Simulation summary

[HSE06] Br2ClHTl4 (space group No. 10), constrained to the Cs4HClBr2 lattice (remark: doubtful): mean electron mass = 0.61 electron masses
[PBEsol] SrCaCu2F8 (space group I422): mean electron mass = 2.62 electron masses